Computed values

[r2SCAN+rVV10] Ti2VO6 (P42/mnm): magnetic moment per atom = 0.00 μ_B/atom
[r²SCAN] CaTiO3 (Pna21): magnetic moment per atom = 0.00 μ_B/atom
[r2SCAN+U] Sr2CoTeO6 (P21/c): shear modulus μ = 57 GPa, tensile modulus = 151 GPa
[r2SCAN+rVV10] Cs2CdGeTe4 (C2/c): theoretical band gap Eg = 0.84 eV
[r²SCAN] MgB2 (I41/amd): calculated density = 2.72 g/cm³, energy relative to competing phases = 147 meV per atom, cohesive energy per atom = 4.73 eV/atom, D(EF) = 0.17 per eV per atom; vs experiment: MgB2 (AlB2 type, P6/mmm): density = 2.62 g/cm³ (powder, directly measured); MgB2 (P6/mmm): cohesive energy = 323.3 kcal/mol, or 4.673 eV per atom (derived from the formation enthalpy)
[r2SCAN+D4] Ti3Se4 (P63/m): visible light transmittance of a film 10 nm thick = 45 %, width of the hyperbolic energy window = 0.00 eV, chroma √(a*² + b*²) = 16, CIELAB L* = 67, a* (redness/greenness) = -4, colour coordinate b* = 15
[vdW-DF-cx] K4Pd2PoSe2S (Pmm2): mean atomic volume = 27.6 Å^3/atom
[r²SCAN] AuO (P21/c): theoretical smallest direct gap = 0.67 eV